compound, symmetry, theory, electronic DOS at the Fermi energy normalised by its fuller-side mean, avg. density of states g(E) (fuller side) [per eV per atom]
AlOs3Sc2, "P6_3/mmc, no. 194", r2SCAN, 0.98, 0.89
Al3Zr5C, "P6_3/mcm, no. 193", r2SCAN, 0.80, 0.86